## Sc2PBr2Cl (space group Pmmm), +2% equibiaxial strain in (010)
PBE results
longest Cl–X distance (X = first-shell neighbor): 2.642 Å
out-of-plane strain normal to (010): -0.528 %

## Cs5Cl3Br2 (space group Cmmm), under uniaxial strain of +2% in the [010] direction
PBEsol results
longest Cl–X distance (X = first-shell neighbor): 3.642 Å
mean strain normal to the load axis: -0.494 %

## FeZnAsCl (space group Cm), -2.4% equibiaxial strain in (001)
PBE+D3(BJ) results
longest Cl–X distance (X = first-shell neighbor): 2.668 Å
out-of-plane strain normal to (001): 2.687 %

## K2S2O4ClF (space group Pm), -3% uniaxial strain along [100]
PBEsol results
longest Cl–X distance (X = first-shell neighbor): 2.530 Å
mean strain normal to the load axis: 0.773 %

## AlCl3 (space group C2/m), -1.5% biaxial strain in the (001) plane
PBE+D3(BJ) results
longest Cl–X distance (X = first-shell neighbor): 2.320 Å
out-of-plane strain normal to (001): 0.400 %

## In4P3Cl3 (space group P-1), -2% biaxial strain in the (001) plane
PBE+D3(BJ) results
longest Cl–X distance (X = first-shell neighbor): 2.830 Å
out-of-plane strain normal to (001): 0.927 %

## cesium trichlorocuprate(II) (CsCuCl3) (space group C2221), -0.5% equibiaxial strain in (001)
PBEsol results
longest Cl–X distance (X = first-shell neighbor): 2.346 Å
out-of-plane strain normal to (001): 0.226 %

## Na3Li3Cl4I2 (space group P2/m), +3% biaxial strain in the (100) plane
PBEsol results
longest Cl–X distance (X = first-shell neighbor): 2.885 Å
out-of-plane strain normal to (100): -1.950 %

## HfTiCl8 (space group P2), +1.5% uniaxial strain along [001]
PBE+D3(BJ) results
longest Cl–X distance (X = first-shell neighbor): 2.643 Å
mean strain normal to the load axis: -0.409 %

## VNbAs2Cl2 (space group P2/m), +1% equibiaxial strain in (010)
PBEsol results
longest Cl–X distance (X = first-shell neighbor): 2.493 Å
out-of-plane strain normal to (010): -0.676 %

## CsPbIClBr (space group Pmmm)
PBEsol results
longest Cl–X distance (X = first-shell neighbor): 2.802 Å

## Li3AgCl3Br (space group I4mm), +1% uniaxial strain along [110]
PBE results
remark: doubtful
longest Cl–X distance (X = first-shell neighbor): 2.836 Å

## K3Na2Cl5 (space group Immm), under uniaxial strain of +0.5% in the [010] direction
PBEsol results
longest Cl–X distance (X = first-shell neighbor): 3.119 Å
mean strain normal to the load axis: -0.065 %

## hafnium tetrachloride (HfCl4) (space group P2/c), under uniaxial strain of -0.5% in the [001] direction
PBE+D3(BJ) results
longest Cl–X distance (X = first-shell neighbor): 2.648 Å
mean strain normal to the load axis: 0.136 %

## HfTiBr5Cl3 (space group P1), -1.5% equibiaxial strain in (001)
PBE+D3(BJ) results
longest Cl–X distance (X = first-shell neighbor): 2.599 Å
out-of-plane strain normal to (001): 1.235 %

## cotunnite (lead dichloride), under uniaxial strain of -1.6% in the [100] direction
PBEsol results
longest Cl–X distance (X = first-shell neighbor): 3.058 Å
mean strain normal to the load axis: 0.478 %